Computed values

Compound, Space group, Functional, Result
monoclinic Gd6IrCl11, "C2/m, monoclinic", r2SCAN+rVV10, magnetization M 0.00 Bohr magnetons per atom
CeAgBr6, P-1, r2SCAN+rVV10, energy above the hull (EAH) 56 meV per atom; atomisation energy per atom 3.21 eV/atom; density 4.63 g/cm³